DFT results

antipolar orthorhombic (Pbca) Hf₀.₅Zr₀.₅O₂ doped with 6.25 cat.% Na, charge-compensated by oxygen vacancies on 4.69% of the O sites, stress-free, one quasi-random Hf15Zr15Na2O61 cell; r2SCAN+rVV10; effective coordination of Na atoms: 5.3; average length of bonds to Na: 2.332 Å; effective coordination of Hf atoms: 6.6; average length of bonds to Hf: 2.122 Å; effective coordination of Zr atoms: 6.4; average length of bonds to Zr: 2.134 Å